DFT results

formula	symmetry	system	theory	remark	result
missing O atom near the interface of amorphous HfO₂ with amorphous Al₂O₃	-	distance to interface 2 = 1.7 Å, in a-HfO₂, neighbors 1 × Al, 2 × Hf, EF − E_VBM(a-HfO₂) = 0, μ from the O₂ molecule	DFT-r2SCAN	one site in one model; not checked against measurements	formation energy (charge 0) 6.90 eV
molecular O₂ at an interstitial site in a-In-Zn-O (In:Zn atomic ratio 5:1)	-	void-adjacent site where it sits as triplet O₂ in charge state 0, neither O bonded to a metal, EF at the CBM, relative to O₂ gas	DFT-HSE06	a learned potential made the glass; not checked against measurements, and a related check on crystals missed; without dispersion; one site in one model; includes a lasting rearrangement of the glass	formation energy (charge -1) 0.78 eV
Co(CH₃NC(CH₃)NCH₂) adsorbed on Co/Si-terminated CoSi₂(110)	-	-	optB88-vdW//rev-vdW-DF2	the same calculation in rev-vdW-DF2 missed its lab check	formation energy (against Co(s), CH4(g), NH3(g) and H2(g)) 2.26 eV
F on O's site in amorphous Ga-Zn oxide (Ga:Zn = 1:1)	-	at an O site originally bonded to Ga at 1.88 Å, Ga at 1.88 Å, Ga at 1.97 Å, Fermi level at the conduction band minimum, against ½F2 and ½O2	HISS	a learned potential made the glass; not checked against measurements; one site in one model	formation energy (charge +1) 0.93 eV; formation energy (charge -1) 0.42 eV
low-density amorphous InGaZnO₄ (mass density 5.53 g/cm³) containing an O_i defect	-	at a site where it rests at charge 0 as a peroxide ion, with O bonded to In at 2.29 Å, In at 2.29 Å, and O bonded to In at 2.12 Å, In at 2.22 Å, In at 2.31 Å, Fermi level at the conduction band minimum, against ½O2	HSE06 (relaxed in HSE06)	a learned potential made the glass; not checked against measurements, and a related check on crystals missed; one site in one model	formation energy (charge 0) 1.25 eV; formation energy (charge -1) 0.19 eV; formation energy (charge -2) -1.24 eV
CH₃O on Rh(111) with 6.0 preadsorbed Cl atoms per nm²	-	1.01 nm² of surface per periodic cell	rev-vdW-DF2	this method missed its lab check on clean surfaces	formation energy (against CH4(g), H2O(g) and H2(g)) 1.26 eV; change in adsorption energy from the clean surface (positive if weaker) 0.42 eV
TaC	Fm3̄m, #225	Va_Ta× defect	PBEsol on r2SCAN geometries	not checked against measurements	formation energy (against bulk Ta) 4.17 eV
Cp adsorbed on Ni(111)	-	-	optB88-vdW//rev-vdW-DF2	the same calculation in rev-vdW-DF2 missed its lab check	formation energy (against CH4(g) and H2(g)) 4.25 eV
C2 adsorbed at the Si-terminated (011) face of MnP-structured RhSi, with axes b < a < c	-	-	optB88-vdW//rev-vdW-DF2	the same calculation in rev-vdW-DF2 missed its lab check	formation energy (against CH4(g) and H2(g)) 4.47 eV
a Si vacancy near the interface of pseudomorphic Si0.5Ge0.5 on Si(001)	-	3.4 Å into the Si from interface 1, at a site bonded to 4 Si, Fermi level at the VBM of Si0.5Ge0.5, against Si	DFT-HSE06	one site in one model; not checked against measurements	formation energy (charge +2) 4.87 eV; formation energy (charge +1) 4.46 eV; formation energy (charge 0) 4.15 eV; formation energy (charge -2) 4.71 eV
Co(tmeda)Cl adsorbed on Co/Si-terminated CoSi(100)	-	tmeda: tetramethylethylenediamine	rev-vdW-DF2	this method missed its lab check	formation energy (against Co(s), CH4(g), NH3(g), HCl(g) and H2(g)) 2.83 eV
Zn(hfac) adsorbed on Ru(0001)	-	hfac: hexafluoroacetylacetonate	RPBE//rev-vdW-DF2	the same calculation in rev-vdW-DF2 missed its lab check; some starts fell apart, so it may be short-lived	formation energy (against Zn(s), H2O(g), CH4(g), HF(g) and H2(g)) 11.01 eV
interstitial O in amorphous In-Ga oxide (In:Ga = 1:1)	-	at a site where it rests at charge 0 as a peroxide ion, with O bonded to Ga at 1.89 Å, In at 2.21 Å, and O bonded to In at 2.15 Å, Ga at 2.27 Å, In at 2.37 Å, Fermi level at the conduction band minimum, against ½O2	HSE06 (relaxed in HSE06)	a learned potential made the glass; not checked against measurements, and a related check on crystals missed; one site in one model	formation energy (charge 0) 1.41 eV; formation energy (charge -1) 0.57 eV; formation energy (charge -2) -0.55 eV
interstitial hydrogen close to the interface of m-HfO₂(001) with amorphous SiO₂	-	5.6 Å into the monoclinic HfO2 from interface 2, bonded to 1 O at charge +1, bonded to 3 Hf at charge -1, Fermi level at the VBM of monoclinic HfO2, against H2 molecules	DFT-r2SCAN	one site in one model; its depth differs with its charge; not checked against measurements	formation energy (charge -1) 4.41 eV
CH3CCHN(CH3)CH3 adsorbed on Al/Ni-terminated NiAl(110)	-	-	rev-vdW-DF2	this method missed its lab check	formation energy (against CH4(g), NH3(g) and H2(g)) 4.57 eV
molecular O₂ at an interstitial site in a-In-Zn-O (In:Zn atomic ratio 1:2)	-	at a site next to a void, relaxing in charge state 0 to triplet O₂ with one O–In bond of 2.62 Å and the other O not bonded to any metal, Fermi level at the CBM, relative to O₂ gas	DFT-r2SCAN	a learned potential made the glass; not checked against measurements, and a related check on crystals missed; without dispersion; one site in one model	formation energy (charge 0) 0.37 eV; formation energy (charge -1) -0.10 eV; formation energy (charge -2) -0.25 eV
Mo(PhEt) adsorbed on Mo(111)	-	PhEt: ethylbenzene	RPBE//rev-vdW-DF2	the same calculation in rev-vdW-DF2 missed its lab check	formation energy (against Mo(s), CH4(g) and H2(g)) 7.48 eV
SiHOH on CsCl-type RuSi(110) terminated by both Ru and Si	-	-	r2SCAN+rVV10//rev-vdW-DF2	the same calculation in rev-vdW-DF2 missed its lab check	formation energy (against H2O(g), SiH4(g) and H2(g)) -1.87 eV
adsorbed Ta(HBr)NBr₄ on ε-TaN(101̄1) (N termination)	-	-	r2SCAN+rVV10//rev-vdW-DF2	the same calculation in rev-vdW-DF2 missed its lab check	formation energy (against Ta(s), HBr(g), NH3(g) and H2(g)) -8.16 eV
substitutional fluorine impurity (F_O) in amorphous In-Ga-Zn-O of composition In:Ga:Zn = 2:1:3	-	n-type limit (EF at the CBM), chemical potentials set by ½F₂ and ½O₂, original first shell of the O site: Ga at 1.87 Å, Zn at 1.97, 2.02 and 2.20 Å	HSE06 (relaxed in HSE06)	a learned potential made the glass; not checked against measurements; one site in one model; includes a lasting rearrangement of the glass	formation energy (charge -1) 0.20 eV
near-interface V_Ge in a SiO₂/Si₀.₇₅Ge₀.₂₅(001) stack (Si₀.₇₅Ge₀.₂₅ strained to the Si lattice)	-	7.7 Å into the Si0.75Ge0.25 from interface 1, at a site bonded to 1 Ge + 3 Si, Fermi level at the VBM of Si0.75Ge0.25, against Ge	DFT-HSE06	one site in one model; not checked against measurements	formation energy (charge +1) 3.86 eV; formation energy (charge 0) 3.85 eV
cyclo[C(CHCH2)CCHCHCH] adsorbed on Si-terminated IrSi(011) (axes b < a < c)	-	-	optB88-vdW//rev-vdW-DF2	the same calculation in rev-vdW-DF2 missed its lab check	formation energy (against CH4(g) and H2(g)) 7.22 eV
CCHCH₂CHCCH₂CH₂CO adsorbate on Ir(111)	-	-	rev-vdW-DF2	this method missed its lab check	formation energy (against CH4(g), H2O(g) and H2(g)) 6.22 eV
missing O atom near the interface of amorphous Al₂O₃ with amorphous InGaZnO₄	-	distance to interface 2 = 1.6 Å, in a-InGaZnO₄, neighbors 2 × In, 2 × Zn, EF − E_VBM(a-InGaZnO₄) = 0, μ from the O₂ molecule	HISS	one site in one model; not checked against measurements	formation energy (charge 0) 4.00 eV